{"formula": "HfSSe", "sg": "C2/m", "case": "at 4.5 GPa", "xc": "PBE+D3(BJ)", "remark": "without LO-TO splitting", "highest phonon wavenumber at q = 0 (without LO–TO splitting) [cm^-1]": 324}